First-principles data

Compound; Space group; Functional; Atomic volume [Å3/atom]
Mg₃TaN₃ (magnesium tantalum nitride); Cmcm, orthorhombic; DFT (PBEsol); 13